Simulation summary

Q: What does rev-vdW-DF2 give for adsorbed CH₃NC(CH₃)NCH on Ru(101̄1)?
A: The minimum adsorbate–surface C–Ru distance is 2.09 Å, the minimum adsorbate–surface N–Ru distance is 2.07 Å, the longest C-N bond length in the adsorbate is 1.46 Å and the C-C bond length of the adsorbed species is 1.49 Å.